First-principles data

Li8N2Te (space group I41md), V on Li's site, site 8b at 0 0.15 0.18, in the growth that favours it most by r2SCAN with HSE06 band edges -> formation energy with Fermi level at valence band top (charge +4) -1.14 eV, formation energy with Fermi level at valence band top (charge +3) -0.45 eV, formation energy with Fermi level at valence band top (charge +2) 0.82 eV
olivine Mg2GeO4, Al substitutional on Ge, in the growth limit that most favours this defect by r2SCAN with HSE06 band edges (remark: further charges may be stable) -> formation energy with Fermi level in mid gap 1.27 eV
Sr2AuGa7 (space group P4mm), 197Au Mössbauer spectrum by DFT-r2SCAN -> quadrupole splitting (Au) -1.46 mm/s, field gradient Vzz (Au) -13.7 ×10²¹ V/m², field gradient's asymmetry (Au) 0.00
tetragonal Bi2O2Te(112) on hexagonal InGaO3(0001) by r2SCAN+rVV10 with HSE06 band edges (remark: this method missed its lab check) -> conduction offset (film less substrate) 0.41 eV